Computed values

When the Langmuir–Hinshelwood step SiH4* + F* → SiH3* + HF* on the Si-terminated (10-11) plane of hexagonal-phase MoSi2 is calculated with optB88-vdW//rev-vdW-DF2 (remark: not checked against measurements), the ΔE_r (each adsorbed species calculated separately) is 0.64 eV.
When the reaction O-H* + O-Zr(NMe2)3* → (O)2Zr(NMe2)2* + HNMe2 (later ligand exchange; following O-H* + Zr(NMe2)4 → O-Zr(NMe2)3* + HNMe2; the grafted Zr is bonded to one O of the surface) on amorphous SiO2 with 4.1 OH per nm² (1.45 nm² cell) is calculated with ωB97M-V//r²SCAN+rVV10 (remark: not checked against measurements; may be largely strain; one patch of a glass that a learned potential made; other bonds change too), the overall reaction energy, products separated is -1.20 eV, the ΔE(ads. products), pre-desorption reaction energy is -1.86 eV and the desorption energy of the volatile product is 0.66 eV.
We ran r²SCAN+rVV10//rev-vdW-DF2 on the ring-opening step cyclo[CCCH2CH2CCCH2CH]* -> CCH2CH2CCCH2CHC* on the Ru(0001) surface (remark: not checked against measurements) and found that its ΔE_r (each adsorbed species calculated separately) is -1.05 eV.
When scission of chemisorbed CH3CH2CH into adsorbed CH3CH2C and adsorbed H on CsCl-type RuSi(110) with Ru/Si termination is calculated with RPBE//rev-vdW-DF2 (remark: not checked against measurements), the ΔE_r (each adsorbed species calculated separately) is -0.04 eV.
When the reaction C3H7Cl2Si* + H2O → C3H8Cl2OSi + H* at a full inhibitor layer of trichloro(propyl)silane (bound by Si(nPr)Cl3 + H* → SiC3H7Cl2* + HCl; 2.5 per nm²) on amorphous HfO2 with 6.7 OH per nm² (1.19 nm² cell) is calculated with rev-vdW-DF2//r²SCAN+rVV10 (remark: r2SCAN+rVV10 missed its lab check on layers' densities and losses; one patch of a glass that a learned potential made; other bonds change too), the energy change of reaction from isolated reactants to adsorbed products is 0.49 eV, the reaction energy between isolated reactants and isolated products is 0.85 eV and the ΔE_des (gaseous product) is 0.36 eV.
When CCCC_ad → 2 C2_ad on Ir(211) is calculated with rev-vdW-DF2 (remark: not checked against measurements), the ΔE_r (each adsorbed species calculated separately) is -0.97 eV.
We ran rev-vdW-DF2 on CH2CCCCH* dissociation to CHCCCCH* + H* at the (110) surface of molybdenum (remark: not checked against measurements) and found that its ΔE_r (each adsorbed species calculated separately) is -0.50 eV.
We ran r²SCAN+rVV10//rev-vdW-DF2 on the reaction Ta(NH)F* → Ta(NH)* + F* on N-terminated ε-TaN(10-11) (remark: this method puts whole depositions too far uphill) and found that its ΔE_r (each adsorbed species calculated separately) is 0.39 eV.